Computed values

* SnSeS [No. 156], (4+4) SL: r2SCAN+D3(BJ) CBM effective mass 0.35 m_e
* Zn4S2TeSe [No. 17], (2+2) SL: SCAN+rVV10 CBM effective mass 0.14 m_e
* tetragonal barium tungstate: r2SCAN (remark: doubtful) CBM effective mass 1.72 m_e
* CdZnS2 [R3m]: LDA CBM effective mass 0.14 m_e
* ordered Hg0.5Cd0.5Se [No. 122]: HSE06 CBM effective mass 0.05 m_e
* NiPtO4 [P-3m1], 3 + 3 superlattice: r2SCAN CBM effective mass 1.25 m_e
* indium(I) bromide (InBr) [No. 225]: LDA CBM effective mass 0.17 m_e
* Gd2VAsO8 [No. 119], (1+1) SL: HSE06 CBM effective mass 1.78 m_e